{"compound": "MnFeCoNi5", "space_group": "Pmm2", "method": "MACE-MPA-0 (machine-learned potential)", "volume [Å^3/atom]": 11.3}
{"compound": "HfSeTe", "space_group": "P-6m2, no. 187", "method": "DFT (LDA)", "volume [Å^3/atom]": 25.6}
{"compound": "NbSiO4", "space_group": "Cmmm, no. 65", "method": "MACE-MPA-0 (machine-learned potential)", "volume [Å^3/atom]": 10.1}
{"compound": "Ba2PbSnO6", "space_group": "P4/mmm, no. 123", "system": "-3% biaxial strain in the (001) plane", "method": "DFT-PBE", "volume [Å^3/atom]": 15.0}